Crystal & Space group & Theory & Remark & Result \\
\hline
InGaAs (In content 50%)/In$_{0.8125}$Al$_{0.1875}$As$_{0.125}$P$_{0.875}$ interface on InAs$_{0.25}$P$_{0.75}$(001) & - & HSE06 + SOC & - & electron barrier from the first layer into the second 0.497 eV; hole barrier from the first layer into the second 0.421 eV; calculated first layer's gap 0.555 eV; calculated second layer's gap 1.47 eV \\
film of orthorhombic Ni$_{2}$Si(100) on cotunnite-type BaH$_{2}$(011) & - & r2SCAN+rVV10 with HSE06 band edges & this method failed a lab check: a barrier's change between two metals on one substrate & electron barrier 1.39 eV; hole barrier 2.49 eV \\
Pmc21 AlGaN2(010) [wurtzite (10-10)] on Fm-3m LiCl(100) & - & r2SCAN+rVV10 with HSE06 band edges & - & valence offset (film less substrate) 1.55 eV; conduction offset (film less substrate) -1.96 eV \\
MgCoSi2 & Cmcm & DFT-r2SCAN & - & bulk modulus 117 GPa \\